r²SCAN+rVV10 gives a free-standing HfO2 slab (parent phase: non-polar orthorhombic Pbcn, orientation: (110), cation layers: 4) (indexed on a 4.9 × 5.7 × 5.2 Å cell, with 2 H2O taken up on each face per 39 Å² cell) (remark: not checked against measurements; sensitive to the arrangement of H) an unsigned vacuum potential jump ΔV_vac between opposite faces of 0.01 eV and an ionization potential change ΔI compared with the bare slab (bulk valence band top to vacuum level, both faces averaged) of 0.33 eV.

LDA on r²SCAN+rVV10 geometries predicts that a substrate-free ZrO2 film 5 cation layers thick, cut parallel to the (101) plane of the tetragonal P42/nmc crystal (indexed on a 3.6 × 3.6 × 5.2 Å cell, with 4 H2O taken up on each face per 45 Å² cell) (remark: not checked against measurements; sensitive to the arrangement of H) has an unsigned vacuum potential jump ΔV_vac between opposite faces of 0.00 eV.

r²SCAN+rVV10 predicts that a substrate-free Hf0.5Zr0.5O2 film 5 cation layers thick, cut parallel to the (101) plane of the tetragonal P42/nmc crystal (indexed on a 3.6 × 3.6 × 5.2 Å cell, Hf and Zr in alternate planes, with 2 H2O taken up on each face per 45 Å² cell) (remark: not checked against measurements; it may have no barrier to the lower form; sensitive to the arrangement of H; only metastable) has an unsigned vacuum potential jump ΔV_vac between opposite faces of 0.42 eV and an ionization potential change ΔI compared with the bare slab (bulk valence band top to vacuum level, both faces averaged) of -0.56 eV.